Simulation summary

Cu2PSe3 in Imm2, no. 44 by DFT-r2SCAN -> color coordinate L* 65, CIE a* 3, colour coordinate b* 2, C* value in CIELAB color space 4
C28H28CuN14 in P-1, no. 2 by r2SCAN+rVV10 -> enthalpy of formation 0.04 eV atom⁻¹